DFT results

According to r2SCAN+rVV10, the band of the rock of BH2 bonded to two Si (mixed with the twist of BH2 bonded to two Si; one mode per cell) at the reacting site after the step B2H6(g) → BH3* + BH3(g) (at the two atoms of one dimer (bare Si and bare Si)) on Si(001)-2×1 with all other surface sites capped by H (2.4 nm² supercell) (remark: not checked against measurements; the product may have lower forms) has an IR band intensity per simulation cell (electric field along the surface normal) of 0.0 km/mol.
According to PBEsol, the band of the bend of CH bonded to two C and Ir (the 6th highest in wavenumber of 8 such; one mode per cell) at the reacting site after the step O-H* + Ir(EtCp)(cod) → O-Ir(cod)* + EtCpH (cod = 1,5-cyclooctadiene) on Q³ α-cristobalite SiO$_{2}$(101) surface (4.9 SiOH nm⁻²) (1.6 nm² supercell) (remark: not checked against measurements; another conformer than in r2SCAN+rVV10; the product may have lower forms) has an IR band intensity per simulation cell (electric field along the surface normal) of 13 km/mol.
At the PBEsol level, the band of the bend of CH bonded to two C and Pt (the 7th highest in wavenumber of 7 such; 2 modes per cell) at the reacting site after the step Pt(MeCp)Me3 → Pt(MeCp)Me2* + Me* on Ru(0001), with a quarter layer of O in hcp hollows (2×2) (1.0 nm² supercell) (remark: not checked against measurements; the product may have lower forms) shows an IR band intensity per simulation cell (electric field along the surface normal) of 4.6 km/mol.
At the r2SCAN+rVV10 level, the band of the Ge-H stretch of GeH bonded to three Ge (one mode per cell) at the reacting site after the step SiH4(g) → SiH3* + H* (at the two atoms of one dimer (bare Ge and bare Ge)) on Ge(001)-2×1 with all other surface sites capped by Cl (2.6 nm² supercell) (remark: not checked against measurements; the product may have lower forms) shows an IR band intensity per simulation cell (electric field along the surface normal) of 5.0 km/mol.
At the rev-vdW-DF2 level, the band of the symmetric C-H stretch of CH3 bonded to Si (3 modes per cell) at the reacting site before the step O-SiMe3* + Al2Me6 → O-Al2Me5* + SiMe4 (earlier: SiMe3(NMe2) binds at O-H and loses NMe2 as HNMe2) on hydroxylated α-Al$_{2}$O$_{3}$(0001) surface with 15.3 bridging OH groups per nm² (1.4 nm² supercell) (remark: not checked against measurements) shows an IR band intensity per simulation cell (electric field along the surface normal) of 2.0 km/mol.
At the rev-vdW-DF2 level, the band of the umbrella of CH3 bonded to two Zn (mixed with the umbrella of CH3 bonded to Ga; one mode per cell) at the reacting site after the step AlMe2* → AlMe* + Me* (earlier: AlMe3 monomer dissociates at its bond to Me) on bare amorphous-InGaZnO$_{4}$ surface (1.2 nm² supercell) (remark: not checked against measurements; one small patch, and a learned potential made the glass; the product may have lower forms) shows an IR band intensity per simulation cell (electric field along the surface normal) of 0.5 km/mol.
According to r2SCAN+rVV10, the band of the C-C stretch of CH bonded to two C (mixed with the bend of CH bonded to two C; the 2nd highest in wavenumber of 3 such; one mode per cell) at the reacting site after the step N-H* + SiPh(OMe)3 → N-SiPh(OMe)2* + MeOH on β-Si$_{3}$N$_{4}$(0001) with NH$_{2}$ and NH coverages of 6.0 and 6.0 nm⁻² (1.5 nm² supercell) (remark: not checked against measurements; the product may have lower forms) has an IR band intensity per simulation cell (electric field along the surface normal) of 0.4 km/mol.
At the PBEsol level, the band of the scissor of NH2 bonded to two Mo (2 modes per cell) at the reacting site after the step N2H4 → NH2* + NH2* (N2H4 dissociates at its N-N bond) on adsorbate-free Mo(110) (1.1 nm² supercell) (remark: not checked against measurements; the product may have lower forms) shows an IR band intensity per simulation cell (electric field along the surface normal) of 57 km/mol.